DFT results

zinc-blende GeSi, Co replacing Si (Co_{Si}), ordered cell, neutral defect with 1 unpaired spin, defect density 1e20 cm⁻³; PBEsol (partly with r2SCAN force constants) + T-matrix and Boltzmann transport (remark: the same calculation in r2SCAN missed its lab check; leaves out scattering by the defect's spin or reorientation; rough, as its electronic state depends on the k-points; the real, disordered material conducts heat much less well); phonon heat conductivity at a temperature of 200 K: 41.2 W m⁻¹ K⁻¹; phonon heat conductivity at a temperature of 400 K: 25.4 W m⁻¹ K⁻¹; phonon heat conductivity at a temperature of 600 K: 19.4 W m⁻¹ K⁻¹
zinc-blende indium arsenide, Cr replacing In (Cr_{In}), defect charge +1, spin moment 2 μB, concentration 1·10²⁰ cm⁻³, neglecting scattering by free electrons and holes; HSE06 (partly with r2SCAN force constants) + T-matrix and Boltzmann transport (remark: the same calculation in r2SCAN missed its lab check on dopants that give free carriers; the defect's scattering is probably a little low; leaves out scattering by the defect's spin or reorientation); phonon heat conductivity at a temperature of 200 K: 23.5 W m⁻¹ K⁻¹; phonon heat conductivity at a temperature of 400 K: 13.1 W m⁻¹ K⁻¹; phonon heat conductivity at a temperature of 600 K: 8.87 W m⁻¹ K⁻¹
ZB gallium arsenide, Ta in an interstitial position (Ta_{i}), defect charge +2, spin moment 3 μB, concentration 1·10²⁰ cm⁻³, neglecting scattering by free electrons and holes; HSE06 (partly with r2SCAN force constants) + T-matrix and Boltzmann transport (remark: the same calculation in r2SCAN missed its lab check on dopants that give free carriers; the defect's scattering is probably a little low; leaves out scattering by the defect's spin or reorientation); phonon heat conductivity at a temperature of 200 K: 30.1 W m⁻¹ K⁻¹; phonon heat conductivity at a temperature of 400 K: 18.3 W m⁻¹ K⁻¹; phonon heat conductivity at a temperature of 600 K: 13.4 W m⁻¹ K⁻¹
wurtzite aluminum nitride, Au in an interstitial position (Au_{i}), +1 charge state, 1 × 10²⁰ defects per cm³, excluding scattering by free carriers, isotropic average; r2SCAN + T-matrix and Boltzmann transport (remark: this method missed its lab check on dopants that give free carriers; the defect's scattering is probably a little low; rough, as an atom is too loosely held to be harmonic); phonon heat conductivity at a temperature of 200 K: 100 W m⁻¹ K⁻¹; phonon heat conductivity at a temperature of 400 K: 74.7 W m⁻¹ K⁻¹; phonon heat conductivity at a temperature of 600 K: 59.3 W m⁻¹ K⁻¹